First-principles data

Calculations on K2SrBeI4Br2 in Cmc21 with r2SCAN meta-GGA yield a bulk modulus K of 11 GPa.
With r2SCAN meta-GGA, we obtain for In4S3 in Pnma a bulk modulus K of 22 GPa.
As measured, Ni2SiO4 (Fd-3m) has a bulk modulus of 214 GPa (spinel, powder, static compression XRD). Calculations on nickel(II) orthosilicate spinel with r2SCAN+U yield a bulk modulus K of 224 GPa.
Calculations on ordered Hg0.5Cd0.5Sb in P212121 with r2SCAN+rVV10 yield a bulk modulus K of 45 GPa.
With GGA-PBEsol, we obtain for ordered TaGe0.25Si1.75 in C2 a bulk modulus K of 181 GPa.
Calculations on Ag2AuCrS4 in Pbam with r2SCAN meta-GGA yield a bulk modulus K of 58 GPa.
Measurements on GaAs (F-43m) find a bulk modulus of 77 GPa (zincblende). Calculations on zinc-blende gallium(III) arsenide with r2SCAN+rVV10 yield a bulk modulus K of 75 GPa.
Calculations on Y2InThN2 in P63/mmc with GGA-PBEsol yield a bulk modulus K of 107 GPa.
With r2SCAN+rVV10, we obtain for Cs2Sb3 in Fmmm a bulk modulus K of 11 GPa.
Calculations on Ta3Be2GaC in Fd-3m with r2SCAN meta-GGA yield a bulk modulus K of 203 GPa.
With r2SCAN meta-GGA, we obtain for CrMnSi4 in C222 a bulk modulus K of 203 GPa.
With r2SCAN meta-GGA, we obtain for RbTaN2 in I-42d a bulk modulus K of 57 GPa.
With r2SCAN meta-GGA, we obtain for Mn6TeO12 in R-3 a bulk modulus K of 151 GPa.
With r2SCAN meta-GGA, we obtain for Mn2Fe3Ni3 in P-4m2 a bulk modulus K of 164 GPa.
With r2SCAN+U, we obtain for Ti2NbO6 in C2/m a bulk modulus K of 236 GPa.
Calculations on Fe10Co3Si11 in P3 with r2SCAN meta-GGA yield a bulk modulus K of 220 GPa.
Calculations on RbSbTeO6 in Imma with r2SCAN meta-GGA yield a bulk modulus K of 127 GPa.
Calculations on LiMoO3 in R3c with r2SCAN+rVV10 yield a bulk modulus K of 147 GPa.
Experiment gives LiTaO3 (R3c) a bulk modulus of 126.36 GPa (trigonal, 298 K, adiabatic, Hill average of single-crystal elastic constants). With r2SCAN meta-GGA, we obtain for LiNbO3-type lithium tantalate a bulk modulus K of 134 GPa.
Calculations on Ba3AlSb3 in Cmce with r2SCAN+rVV10 yield a bulk modulus K of 35 GPa.
Calculations on Ag3In2AlO6 in C2/m with r2SCAN meta-GGA yield a bulk modulus K of 140 GPa.
Calculations on TcIrSi3 in Pbcn with GGA-PBEsol yield a bulk modulus K of 226 GPa.
With r2SCAN+rVV10, we obtain for BeGeAs2 in I-42d a bulk modulus K of 79 GPa.
Calculations on Ti3NiPd2O in Fd-3m with r2SCAN meta-GGA yield a bulk modulus K of 200 GPa.